formula  space group  case  method  remark  result
Cu2O(100) with 5.6 bridging OH per nm² (a model of copper's native oxide)  -  H2O adsorbed on a full inhibitor layer of 3-hexyne (bound by hexyne + H* → C6H11*; 2.8 per nm²), 1.43 nm² cell, gas at 10 Pa  transition-state theory on r2SCAN+rVV10  this method missed its lab check on layers' densities and losses  log₁₀ of the equilibrium fractional surface coverage of the undissociated molecule at 250 °C, reactions excluded -6.6
an isolated pair of neutral Cs and Bi atoms  -  lowest electronic state found, relative to the separate atoms  scalar-relativistic CCSD(T)  not checked against measurements  interaction potential at an internuclear distance of 1 Å 410.5 eV; interaction potential at an internuclear distance of 1.1 Å 270.1 eV
surface reaction CHOH_ads → COH_ads + H_ads on single-crystal Ru(0001)  -  -  RPBE//rev-vdW-DF2  not checked against measurements  reaction energy with each species adsorbed separately -0.97 eV
bare m-HfO2(-111) surface  -  surface Hf atom (bonded to 6 O, and to Br of the adsorbate; 1.3 Å below the adsorbate-free surface's top heavy atom) beside reacted HBr (split into Br (on Hf) and H (on O)), at a coverage of 0.76/nm²  r2SCAN ΔSCF on r2SCAN+rVV10 geometries  its lab check passed, but had no case like this; its calibration, in a metal, may not carry over; other products may be lower; less sure for a transition metal in a compound  Hf 4f7/2 XPS peak position on a binding-energy scale zeroed at the adsorbate-free surface's vacuum level and calibrated with one measured line 21.65 eV
Cu(111) (clean surface)  -  reaction [CH3S]* + Ru(tmm)(CO)3 → [CH3S]Ru(tmm)(CO)2* + CO (Ru(tmm)(CO)3 = tricarbonyl(trimethylenemethane)ruthenium) at a full inhibitor layer of methanethiol (bound by MeSH → CH3S* + ½ H2; 6.1 per nm²), less one molecule per cell,, supercell area 1.48 nm², p_gas = 10 Pa  transition-state theory on optB88-vdW//r2SCAN+rVV10  not checked against measurements; the separated products may be too high; with estimated vibrations  E_A (Arrhenius) for volatile product desorption at 250 °C 0.74 eV; log10 k_des (k_des in s⁻¹) for the gaseous product at 250 °C 6.9
gas-phase reaction InMe2(NMe2) → InHMe2 + MeN=CH2  -  -  transition-state theory on PBE0-D3(BJ)  not checked against measurements  common logarithm of the unimolecular rate coefficient in the high-pressure limit (s⁻¹), 200 °C -2.3; common logarithm of the unimolecular rate coefficient in the high-pressure limit (s⁻¹), 300 °C 0.5; common logarithm of the unimolecular rate coefficient in the high-pressure limit (s⁻¹), 400 °C 2.5
free pair of neutral arsenic and rubidium atoms  -  ΔE = E_pair − ΣE_atom, lowest electronic state identified  scalar-relativistic r2SCAN  not checked against measurements  interaction potential at an internuclear distance of 1.3 Å 47.08 eV; interaction potential at an internuclear distance of 1.4 Å 31.73 eV; interaction potential at an internuclear distance of 1.5 Å 21.42 eV; interaction potential at an internuclear distance of 1.6 Å 14.50 eV; interaction potential at an internuclear distance of 1.8 Å 6.717 eV; interaction potential at an internuclear distance of 2 Å 3.156 eV
gaseous Ti(NHMe)(OMe)3  -  name: trimethoxo(methylamido)titanium  ωB97M-V//ωB97X-D3(BJ)  -  Ti 3d contribution to the orbital occupied by the extra electron at the optimized anion geometry 83 %; O 2p contribution to the orbital occupied by the extra electron at the optimized anion geometry 5 %; contribution from outside the free atoms' occupied shells to the extra electron's orbital in the optimised anion 7 %; RMS radius of the excess-electron orbital in the relaxed anion 1.2 Å
SiO2 (amorphous) with 2.1 × 10¹⁴ OSiMe3/cm² and 2.1 × 10¹⁴ OH/cm²  -  etch step (*O)3Si(OH) + H2O(g) → (*O)2Si(OH)2 + *OH (H2O breaking the Si-O back bond), Si site with initial Si-O bond lengths of 1.60, 1.61, 1.62 and 1.65 Å, cleavage of the 1.65 Å bond, 1.45 nm² surface cell  transition-state theory on rev-vdW-DF2//r2SCAN+rVV10  r2SCAN+rVV10 missed its lab check on barriers; a higher saddle may lie on the way; one patch of a glass that a learned potential made; one site of one small amorphous model  base-10 logarithm of the reaction rate in s⁻¹ per unoccupied site, starting from the gaseous reactant at 1 Torr and 25 °C -14.3; base-10 logarithm of the reaction rate in s⁻¹ per unoccupied site, starting from the gaseous reactant at 1 Torr and 250 °C -7.4; base-10 logarithm of the reaction rate in s⁻¹ per unoccupied site, starting from the gaseous reactant at 1 Torr and 600 °C -3.6; log₁₀[k(25 °C)/s⁻¹] for reaction from the adsorbed complex -11.6; log₁₀[k(250 °C)/s⁻¹] for reaction from the adsorbed complex -1.5; log₁₀[k(600 °C)/s⁻¹] for reaction from the adsorbed complex 3.9
low-density non-crystalline InGaZnO4 (mass density 5.24 g/cm³)  -  Ga atom (neighbours O at 1.83, 1.85 and 1.90 Å; H at 1.60 Å; nearest metal Zn at 3.13 Å; 1.6 Å from the defect) at an O vacancy holding one H (charge +1; as H on metal; the missing O was bonded to 2 In, 1 Ga and 1 Zn; nearest metals Ga at 1.8 Å, Zn at 2.0 Å, In at 2.5 Å, In at 3.1 Å and In at 3.7 Å)  r2SCAN ΔSCF  not checked against measurements; a learned potential made the glass; without the cell's charged background, about 0.2 eV higher per unit of positive charge  XPS chemical shift ΔE_b of the Ga 2p level relative to its mean in the defect-free film -0.18 eV
vanadium on Hf's site in free-standing monolayer 1T-HfSe2  -  -  rev-vdW-DF2  a shallow level, mostly set by the cell's size; depends on the cell's size; such values missed their lab check  (0/−) level relative to the valence band maximum 0.18 eV; (0/−) level's depth below the conduction band minimum 0.39 eV; Fermi-level position of the 0/-1 charge-state transition, with the vacuum level as zero -5.52 eV
PV2  Pnma  r2SCAN cell and atomic positions, with c > a > b  r2SCAN + Boltzmann transport with a constant mean free path  this method missed its lab check; the bands' parts of the mean Hall coefficient nearly cancel, so unequal scattering could change even its sign  single-band carrier concentration at 295 K from the absolute value of the mean R_H 5.35 ×10²² cm⁻³; μ_H/λ at 295 K (mean free path λ in nm) 0.950 cm²/Vs
gaseous RuCpMe⁺  -  doublet, cation of: (cyclopentadienyl)(methyl)ruthenium  ωB97X-D3(BJ)  -  net Hirshfeld charge on the Ru atom 0.62 e; Hirshfeld charge on the Cp ligand 0.39 e; Hirshfeld fragment charge of the CH3 ligand 0.00 e; spin population (Hirshfeld) of the ruthenium atom 0.81; Hirshfeld spin density on the cyclopentadienyl ligand 0.09; sum of Hirshfeld atomic spin populations over the methyl ligand 0.11
HCO adsorbed on the Mo(111) surface  -  -  rev-vdW-DF2  this method missed its lab check  formation energy referenced to gas-phase CH4, H2O and H2 0.75 eV
second transition state in the aqueous cleavage of the Ga-O bond of [Ga(OH)3-OSi(OH)3]⁻ (a cluster model of a silicate of Ga) by HF with H3O⁺  -  3 further explicit waters, etchant at 1 mol/L, its parts already together, a path on which the metal first binds the new group; at this point: H transfer  ωB97M-V/SMD//B3LYP-D4  -  Wiberg bond order (WBO) of the gallium–oxygen bond to the leaving group 0.43; IAO charge on the central Ga atom 1.37 e; IAO charge q(O) of the leaving atom -0.92 e
gas-phase electron-impact dissociative ionization e + TaOF → TaO⁺ + F + 2e  -  -  CCSD(T)//ωB97X-D3(BJ)  not checked against measurements  0 K thermochemical threshold energy 13.84 eV
bare W(110)  -  (cyclopentadienyl)tris(dimethylamido)hafnium adsorbed on a full inhibitor layer of diethyl sulfide (bound by Et2S → C2H5S* + C2H5*; 2.7 per nm²), less one molecule per cell,, 1.48 nm² cell  transition-state theory on optB88-vdW//r2SCAN+rVV10  not checked against measurements; the inhibitors move aside, over an unknown barrier; with estimated vibrations  activation energy for molecular desorption from the Arrhenius equation at 250 °C 1.27 eV; base-10 logarithm of the rate constant for desorption of the intact molecule in s⁻¹ at 150 °C 8.9; base-10 logarithm of the rate constant for desorption of the intact molecule in s⁻¹ at 250 °C 11.8
nitrogen dangling bond (two silicon neighbors) with added hydrogen close to the interface between Si3N4 and (001) silicon  -  at a depth of 4.4 Å in amorphous Si3N4 from interface 1  DFT-HSE06  one site in one model; a lower structure may be missing; not checked against measurements  binding energy (positive if bound) relative to interstitial H 4.3 Å into the amorphous Si3N4 (Fermi level at the VBM of Si) 1.63 eV; binding energy (positive if bound) relative to interstitial H 4.3 Å into the amorphous Si3N4 (Fermi level at mid-gap of Si) 1.63 eV; binding energy (positive if bound) relative to interstitial H 4.3 Å into the amorphous Si3N4 (Fermi level at the CBM of Si) 1.63 eV
a free-standing (101) film of 6 cation layers cut from rutile (P42/mnm) TiO2  -  2×1 cell, with 2 HF taken up on each face per 50 Å² cell  one-shot HSE06 on r2SCAN+rVV10 orbitals and geometries  not checked against measurements; sensitive to the arrangement of H; the k-mesh can miss a band edge  ionisation energy (mean of both faces) 8.50 eV
NbTe4  P4/mcc  DFT-r2SCAN optimised crystal structure  r2SCAN + Boltzmann transport with a constant mean free path  this method missed its lab check; without dispersion, so weakly bound layers or chains may lie too far apart; so anisotropic that a polycrystal's value can lie far from the mean  ordinary R_H (B ∥ a, B → 0, 295 K) -7.46 ×10⁻¹⁰ m³/C; ordinary Hall resistivity per unit field ρ_H/B at 295 K for weak B along c (negative for electron-like conduction) -32.0 ×10⁻¹⁰ m³/C; orientation-averaged normal Hall coefficient at 295 K (low field, negative for n-type conduction) -15.6 ×10⁻¹⁰ m³/C
rock-salt ZrN  Fm-3m  In on Zr's site  DFT-r2SCAN  not checked against measurements  diagonal component of the isotropic elastic dipole tensor, P_11 = P_22 = P_33 (positive for lattice expansion) 2.9 eV
cubic CaF2  -  Ru(i) center  DD-RSH-CAM  a lower state may be missing; less sure for a partly filled d or f shell; the carriers may be the host's own; a charge may not be stable; the host's gap may be too wide; this method missed its lab check  (4+/3+) level relative to the valence band maximum 3.41 eV; (4+/3+) level's depth below the conduction band minimum 9.93 eV
wurtzite-type AlN with magnesium substituted on 33.3% and tantalum on 16.7% of the cation sites  -  unstressed, one Al24Mg16Ta8N48 SQS, +P to −P along the lowest unconstrained path located, 48 f.u. switched  r2SCAN+rVV10  not checked against measurements; the saddle is unconfirmed  energy barrier for polarization reversal 9.0 meV per formula unit
individual Pt atom on a free-standing 1H-MoSe2 monolayer in which O occupies one Se site of the upper Se plane  -  -  RPBE on r2SCAN+rVV10 geometries  the same calculation in r2SCAN+rVV10 missed its lab check  maximum binding energy over all sites, relative to the free atom (positive = bound) 2.08 eV; relative energy of the permeation transition state (reference: isolated atom) 0.61 eV; relative energy of the deepest site (zero: adatom on pristine sheet) -0.04 eV; energy difference between the penetration transition state and an adatom on the pristine sheet, positive if the transition state is higher 2.65 eV